Computed values

Ni substituting for B (next to 1 As and 3 P) in B7P2As3Sb2 [R3m] (1 in 28) was studied in LDA (remark: doubtful: it includes the strain energy of another functional's geometry), where its substitution energy equals 1.08 eV. Within HSE06, the Gd_Ba defect (site 1 of 2) in BaTiO₃ [C222₁] (substitution level 1/6) is found to have a substitution energy of 0.38 eV. Within PBEsol, the Bi_Sb defect in Ba₂Sr₂Sb₂O [I4/mmm] (substitution level 1/10) is found to have a substitution energy of 0.28 eV. Within r2SCAN, the Zr_Ta defect in TaW₇ [P4/mmm] (substitution level 1/4) is found to have a substitution energy of 0.74 eV. The Zr_Y defect in Y₂Rh₃PdGa₄ [C222] (substitution level 1/6) was studied in r2SCAN, where its substitution energy equals 1.23 eV. The Cu_Ru defect in Nb₆RuIn [Pm3̄] (substitution level 1/4) was studied in r2SCAN+SOC, where its substitution energy equals 1.59 eV. The Pb_Ir defect in a sheet of IrSF (substitution level 1/12) was studied in PBEsol, where its substitution energy equals -0.37 eV. Lu substituting for Pd in delafossite PdCoO2 [R-3m] (1 in 7) was studied in optB88-vdW (remark: doubtful: it includes the strain energy of another functional's geometry), where its substitution energy equals -4.26 eV. Pt substituting for Nb in C15 NbCr2 [Fd-3m] (1 in 8) was studied in PBEsol, where its substitution energy equals -0.37 eV. Within PET-OMAD-S (machine-learned potential), the Y_Ba defect (site 2 of 2) in 9R-BaRuO₃ (substitution level 1/6) is found to have a substitution energy of -0.71 eV. The Al_Zn defect (site 2 of 4) in CdHg₃Zn₄S₈ [P3m1] (substitution level 1/12) was studied in PBEsol, where its substitution energy equals 0.32 eV. The Se_Te defect (site 1 of 3) in a sheet of Ta₂Te₃ (substitution level 1/18) was studied in r2SCAN+SOC (remark: doubtful: it includes the strain energy of another functional's geometry), where its substitution energy equals -0.70 eV. Within LDA, the Zr_Hg defect in wurtzite-stannite Cu₂HgSiS₄ (substitution level 1/4) (remark: doubtful: it includes the strain energy of another functional's geometry) is found to have a substitution energy of -1.07 eV. The Cu_Ta defect in wolframite InTaO₄ [P2/c] (substitution level 1/4) was studied in PBEsol, where its substitution energy equals 12.05 eV. Within HSE06, the In_Au defect in Au₄Ag [C2/m] (substitution level 1/24) (remark: doubtful: it includes the strain energy of another functional's geometry) is found to have a substitution energy of -0.51 eV. Sb substituting for Si (next to 3 Co and 1 Ni) in Hf2CoNiSi2 [R3m] (1 in 8) was studied in LDA (remark: doubtful: it includes the strain energy of another functional's geometry), where its substitution energy equals -0.19 eV. Pb substituting for Bi (4-fold site) in Ba2Pd4SbBi3 [C222] (1 in 9) was studied in SevenNet-l3i5 (machine-learned potential), where its substitution energy equals 0.12 eV. The Pb_Sc defect in Sc₂CdSe₄ [I4₁/amd] (substitution level 1/8) was studied in r2SCAN, where its substitution energy equals 4.43 eV. Within vdW-DF-C09, Nb substituting for Ti in Ti3Si [Pm-3n] (1 in 24) (remark: doubtful: it includes the strain energy of another functional's geometry) is found to have a substitution energy of 0.07 eV. As substituting for Te in Ge7S2Se4Te [R3m] (1 in 4) was studied in PBEsol (remark: doubtful: it relaxed to a cell whose proportions differ from the given one's by over 8%), where its substitution energy equals 0.30 eV. Within r2SCAN+SOC, the Sn_S defect in PtS [P4₂/m] (substitution level 1/16) (remark: doubtful: it includes the strain energy of another functional's geometry) is found to have a substitution energy of 2.30 eV. Within LDA, Si substituting for Sn (site 2 of 2) in SnGe5 [P1] (1 in 6) (remark: doubtful: it includes the strain energy of another functional's geometry) is found to have a substitution energy of -0.12 eV. Co-site Na in beta-CoGa (site fraction 1/16) was studied in r2SCAN (remark: doubtful: the cells may be in different spin or electronic states, so their differences needn't come from the stated change), where its substitution energy equals 1.53 eV. Within PBEsol, the Cd_Zn defect in LiNbO3-type ZnTiO₃ [R3c] (substitution level 1/8) is found to have a substitution energy of 0.90 eV. Within PBEsol, the P_As defect in CaTaAs₂ [R3̄m] (substitution level 1/14) is found to have a substitution energy of -0.44 eV. Within r2SCAN, the Sn_P defect (site 1 of 2) in CaP [P6̄2m] (substitution level 1/18) (remark: doubtful) is found to have a substitution energy of 2.31 eV. Sn substituting for Pd (next to 2 Pd and 8 Ti) in Ti3Pd5 [P4/mmm] (1 in 20) was studied in r2SCAN+D3(BJ)-ATM, where its substitution energy equals 0.18 eV. Within r2SCAN, the Ge_Al defect (13-fold site) in TiFe₂Al₅ [I4/mmm] (substitution level 1/20) (remark: doubtful: the cells may differ in a second way, such as a distortion that only some of them made, so their differences needn't come from the stated change) is found to have a substitution energy of 0.65 eV. Within HSE06, the In_Al defect in ScAl₂Si [P4/mmm] (substitution level 1/16) is found to have a substitution energy of 0.46 eV. Within HSE06, the P_Cu defect in LaCuO₃ [R3̄c] (substitution level 1/8) (remark: doubtful: the cells may differ in a second way, such as a distortion that only some of them made, so their differences needn't come from the stated change) is found to have a substitution energy of -9.44 eV. Within r2SCAN, the As_Al defect (site 1 of 2) in D022 NbAl₃ (substitution level 1/27) is found to have a substitution energy of 1.38 eV. The Si_Sb defect in In₃SbS₆ [P2₁/m] (substitution level 1/4) was studied in HSE06 (remark: doubtful: it includes the strain energy of another functional's geometry), where its substitution energy equals 0.45 eV.